First-principles data

Formula & Symmetry & Case & Functional & Result \\
\hline
Al$_5$Ru$_6$W & Cmmm & (010) face, 6.3 Å thick film & GGA-PBEsol & density of states within about 0.2 eV of the Fermi energy 0.774 states/eV per atom \\
Mg5PdAg4 & - & (101) film, about 13 Å thick ({510} on the underlying cubic axes), with Li for the outermost Ag & HSE & density of states within about 0.2 eV of the Fermi energy 0.276 states/eV per atom \\
Pd3CuZn & Cmcm & (010) surface, 8.3 Å film & GGA-PBEsol & density of states within about 0.2 eV of the Fermi energy 0.528 states/eV per atom \\
LiTl & Pm$\bar{3}$m & (110) face, 7.2 Å thick film & GGA-PBEsol & density of states within about 0.2 eV of the Fermi energy 0.466 states/eV per atom \\
Mg3PtAu2 & P4/mmm & (110) surface, 6.7 Å film & HSE & density of states within about 0.2 eV of the Fermi energy 0.286 states/eV per atom \\
ordered RuGe$_{0.25}$Si$_{0.75}$ & P4/mmm & (110) face, 10.4 Å thick film & r²SCAN & density of states within about 0.2 eV of the Fermi energy 0.333 states/eV per atom \\
MgCo3Al2 & - & (110) film, about 8 Å thick, with Ga for the outermost Al & GGA-PBEsol & density of states within about 0.2 eV of the Fermi energy 1.144 states/eV per atom; DOS spin polarization near E$_F$ -65.48 %; largest on-site spin moment 0.872 Bohr magnetons \\
half-Heusler MnRhSb & - & (110) face, 6.4 Å thick film & vdW-DF2 & density of states within about 0.2 eV of the Fermi energy 0.972 states/eV per atom; largest on-site spin moment 3.731 Bohr magnetons \\